formula	space group	case	functional	remark	result
2H-tungsten disulfide	-	(N(S)–N(S)) defect complex, 2H polytype, at the measured lattice, charge 0, atom: S with 3 W at 2.42 to 2.45 Å and 1 N at 2.71 Å, 2.7 Å from the defect	PBEsol ΔSCF on r²SCAN geometries	such values missed their lab check, which had only other elements	core-level S 2p binding-energy shift (relative to the perfect crystal) -0.31 eV
m-zirconia	-	S(O), charge +2, on the O site with 3 Zr at 2.05 to 2.16 Å, atom: S with 1 O at 1.70 Å and 4 Zr at 2.52 to 3.33 Å, part of the defect	r²SCAN ΔSCF	such values missed their lab check, which had only other elements	core-level S 2p binding-energy shift (relative to S on O's site at charge 0) 3.04 eV; initial-state part of the S 2p shift (relative to S on O's site at charge 0) 2.92 eV; final-state (screening) part of the S 2p shift (relative to S on O's site at charge 0) 0.12 eV
molybdenite (molybdenum disulfide)	P63/mmc	(C(S)–C(S)) defect complex, 2H polytype, at the measured lattice, charge 0, atom: S with 3 Mo at 2.40 to 2.41 Å, 3.2 Å from the defect	r²SCAN ΔSCF	such values missed their lab check, which had only other elements	core-level S 2p binding-energy shift (relative to the perfect crystal) -0.22 eV; initial-state part of the S 2p shift (relative to the perfect crystal) -0.17 eV; final-state (screening) part of the S 2p shift (relative to the perfect crystal) -0.05 eV
alpha-quartz silica	P3221	(S(O)–Al(Si)) defect complex, charge -1, atom: S with 1 Si at 2.03 Å and 1 Al at 2.21 Å, part of the defect	r²SCAN ΔSCF	such values missed their lab check, which had only other elements	core-level S 2p binding-energy shift (relative to S on O's site at charge 0) -1.79 eV; initial-state part of the S 2p shift (relative to S on O's site at charge 0) -1.76 eV; final-state (screening) part of the S 2p shift (relative to S on O's site at charge 0) -0.03 eV
monoclinic HfO2	P21/c	S on O's site, charge +2, on the O site with 3 Hf at 2.04 to 2.14 Å, atom: S with 1 O at 1.72 Å and 5 Hf at 2.49 to 3.33 Å, part of the defect	r²SCAN ΔSCF	such values missed their lab check, which had only other elements	core-level S 2p binding-energy shift (relative to S on O's site at charge 0) 3.13 eV; initial-state part of the S 2p shift (relative to S on O's site at charge 0) 3.07 eV; final-state (screening) part of the S 2p shift (relative to S on O's site at charge 0) 0.06 eV
diamond cubic silicon	Fd-3m	(S(Si)–B(Si)) defect complex, charge +1, atom: S with 3 Si at 2.33 Å and 1 B at 3.00 Å, part of the defect	PBEsol ΔSCF on r²SCAN geometries	such values missed their lab check, which had only other elements; one k-point can split like atoms by about 0.3 eV; less sure, as charge may have moved towards the hole	core-level S 2p binding-energy shift (relative to S on Si's site at charge 0) 0.53 eV
B4 zinc oxide	-	(S(O)–N(O)) defect complex, charge -1, atom: S with 4 Zn at 2.22 to 2.27 Å, part of the defect	HSE06 ΔSCF on r²SCAN geometries	such values missed their lab check, which had only other elements	core-level S 2p binding-energy shift (relative to S on O's site at charge 0) -0.50 eV
1L WS2 covered by amorphous HfO2	-	S atom (bonded to 3 W at 2.39 to 2.40 Å; 1.6 Å into the monolayer WS2 from the interface) in a stack	PBEsol ΔSCF on HSE06+D3(BJ) geometries	atoms' shifts narrowly missed their lab check; one small model of the interface	core-level S 2p binding-energy shift (relative to the mean line inside the monolayer WS2) 0.01 eV; initial-state part of the S 2p shift (relative to the mean line inside the monolayer WS2) 0.01 eV; final-state (screening) part of the S 2p shift (relative to the mean line inside the monolayer WS2) 0.00 eV
bixbyite indium oxide	Ia-3	S(O), charge +2, atom: S with 1 O at 1.68 Å and 3 In at 2.37 to 2.63 Å, part of the defect	HSE06 ΔSCF on r²SCAN geometries	such values missed their lab check, which had only other elements	core-level S 2p binding-energy shift (relative to S on O's site at charge 0) 3.02 eV
h-BN on monolayer MoS2	-	S atom (bonded to 3 Mo at 2.39 Å; 1.5 Å into the monolayer MoS2 from the interface) in a stack	PBEsol ΔSCF on HSE06+D3(BJ) geometries	atoms' shifts narrowly missed their lab check; one small model of the interface	core-level S 2p binding-energy shift (relative to the mean line inside the monolayer MoS2) 0.00 eV; initial-state part of the S 2p shift (relative to the mean line inside the monolayer MoS2) 0.00 eV; final-state (screening) part of the S 2p shift (relative to the mean line inside the monolayer MoS2) 0.00 eV
germanium-I	-	(S(Ge)–N(Ge)) defect complex, at the measured lattice, charge +1, atom: S with 3 Ge at 2.40 Å, part of the defect	r²SCAN ΔSCF	such values missed their lab check, which had only other elements; one k-point can split like atoms by about 0.3 eV	core-level S 2p binding-energy shift (relative to S on Ge's site at charge 0) 0.46 eV; initial-state part of the S 2p shift (relative to S on Ge's site at charge 0) 0.37 eV; final-state (screening) part of the S 2p shift (relative to S on Ge's site at charge 0) 0.09 eV
wurtzite gallium nitride	P63mc	(H(i)–S(N)) defect complex, charge 0, atom: S with 4 Ga at 2.24 to 2.35 Å, part of the defect	PBEsol ΔSCF on r²SCAN geometries	such values missed their lab check, which had only other elements	core-level S 2p binding-energy shift (relative to S on N's site at charge +1) -0.55 eV